First-principles data

Formula	Space group	Case	Functional	Remark	Result
LuSbS	I4/mmm, #139	-	MACE-MPA-0 (machine-learned potential)	-	minimum optical phonon frequency ω_min at the Γ point (imaginary modes negative) 39.29 cm^-1
LiTiPdAl	F-43m, #216	-	PBEsol	-	electron effective mass m* 2.18 m₀
KInMoWO8	P3m1, #156	-	LDA	doubtful: it includes the strain energy of another functional's geometry	alloy formation enthalpy from the P-3m1 parent compounds KInMo2O8 and KInW2O8 0.217 meV per atom
NaAg3ZrS4	P-43m, #215	-	AK13	-	directionally averaged hole effective mass (harmonic mean) 1.054 m₀
Mg3BeS2Se2	R3m, #160	-	HSEsol	-	computed electronic band gap 3.46 eV
HgPb3S2Se2	Pmm2, #25	-	rSCAN	-	ΔEf -0.49 eV atom⁻¹
Nb3CuAu2Zn6	Cmmm, #65	-	PBEsol	-	density of electronic states g(E) within roughly 0.4 eV on either side of the Fermi level 0.404 states/eV per atom; isotropic shear modulus μ (Hill approximation) 55.01 GPa; modulus of elasticity (Hill average) 147.2 GPa; highest Γ-point phonon frequency of the simulation cell 236.8 cm^-1; alloy formation enthalpy from the P4/mmm parent compounds NbCuZn2 and NbAuZn2 -5.475 meV per atom; Poisson's ratio from the Hill-averaged bulk and shear moduli 0.338
RhIr	P-3m1	-	rSCAN	-	density of electronic states g(E) within roughly 0.2 eV on either side of the Fermi level 1.403 states/eV per atom; average band velocity magnitude at EF 4.397 10⁵ m/s
Mg4ClF7	Pm, #6	-	PBEsol	-	minimum optical phonon frequency ω_min at the Γ point (imaginary modes negative) 23.26 cm^-1; average ε∞ 2.011; n∞ (orientational average) 1.418
MgAgCu2	P4/mmm, #123	same cell size and shape as MgRhCu2	r²SCAN	-	room-temperature resistivity 3.1 micro-ohm cm
Al2CTe	P-4m2, #115	-	PET-OMat-S (machine-learned potential)	-	highest Γ-point phonon frequency of the simulation cell 609.0 cm^-1
full-Heusler MnRh2Sb	Fm-3m, #225	-	SevenNet-l3i5 (machine-learned potential)	-	volume per atom 15.7 A^3/atom
ordered Ga0.875Al0.125Se	P3m1, #156	-	LDA	-	directionally averaged hole effective mass (harmonic mean) 0.252 m₀
Mg2GaSn	I4/mmm, #139	-	PBEsol	-	density of electronic states g(E) within roughly 0.2 eV on either side of the Fermi level 0.434 states/eV per atom; average band velocity magnitude at EF 11.51 10⁵ m/s; isotropic shear modulus μ (Hill approximation) 14.25 GPa; modulus of elasticity (Hill average) 38.96 GPa; stiffness matrix element C11 59.48 GPa; stiffness matrix element C12 41.55 GPa
Ti2PtAuIn2	P-6m2, #187	-	BEEF-vdW	-	computed electronic band gap 0.00 eV
ordered Sc0.5Ga0.5N	R-3m, #166	-	HSE06	-	computed electronic band gap 2.62 eV